Calculated properties

AlGaP2 (11-20) (No. 156), 9.7 Å thin film by MS2 (remark: doubtful: it includes the strain energy of another functional's geometry) → surface energy per unit area 0.87 J/m²